crystal & space group & system & theory & WF [eV] \\
\hline
ZrWC2 & P63/mmc & (10-12) surface & DFT (r2SCAN) & 4.47 \\
Zr2Fe2GeSi & Pmma & (012) surface & DFT (r2SCAN) & 3.39 \\
Sc$_{2}$Re$_{3}$Al (10-12) surface & P6$_{3}$/mmc, No. 194 & - & DFT (r2SCAN) & 3.89 \\
CuBe$_{3}$ (1 1 1) surface & P-4m2, No. 115 & - & DFT (r2SCAN) & 4.54 \\
Hf$_{3}$Pt$_{3}$GaSn$_{2}$ (0 1 0) surface & Imm2, No. 44 & - & DFT (r2SCAN) & 4.50 \\
Co2ZrAl & Fm-3m & (110) surface & DFT (r2SCAN) & 4.13 \\
AcNiC$_{2}$ (0 1 0) surface & Cc, No. 9 & no spin & DFT (r2SCAN) & 2.49 \\
Zr3Si2C2 & P63/mmc & (10-10) surface & DFT (r2SCAN) & 3.58 \\
Fe$_{6}$Ga$_{2}$N (1 1 0) surface & Fm-3m, No. 225 & - & DFT (r2SCAN) & 4.19 \\
MgGaAl (1 1 2) surface & Pnma, No. 62 & - & DFT (r2SCAN) & 4.08 \\
Ba2PdAu2 & Cmcm & (010) surface & DFT (r2SCAN) & 1.91 \\
PdSn$_{2}$ (1 1 2) surface & P4/mbm, No. 127 & - & DFT (r2SCAN) & 4.41 \\
Zr$_{2}$WOs$_{3}$ (0001) surface & R-3m, No. 166 & - & DFT (r2SCAN) & 3.31 \\
PdSe (1 0 0) surface & P4$_{2}$/m, No. 84 & - & DFT (r2SCAN) & 5.31 \\
NiPtCuIn (0 1 1) surface & Pmmm, No. 47 & no spin & DFT (r2SCAN) & 4.45 \\
NiZr$_{2}$N$_{2}$Se$_{2}$ (0001) surface & R-3m, No. 166 & - & DFT (r2SCAN) & 4.88 \\
Mn3Al3Ge & P4/nmm & (001) surface & DFT (r2SCAN) & 4.72 \\
HoGa$_{2}$ (11-21) surface & P6/mmm, No. 191 & - & DFT (r2SCAN) & 4.07 \\
Mo2AuN(0001) surface & P-3m1, no. 164 & - & DFT (r2SCAN) & 5.09 \\
Mo3B2 & P4/mbm & (211) surface & DFT (r2SCAN) & 4.42 \\
SnNbS$_{2}$ (0001) surface & R-3m, No. 166 & - & r2SCAN+rVV10 & 6.21 \\
Ra$_{2}$N (01-11) surface & P-3m1, No. 164 & - & r2SCAN+D4 & 2.04 \\
HfNb$_{4}$C$_{3}$NH (0 1 0) surface & Cm, No. 8 & - & DFT (r2SCAN) & 3.35 \\
MgCuGe (1 1 1) surface & P4/nmm, No. 129 & - & DFT (r2SCAN) & 4.38 \\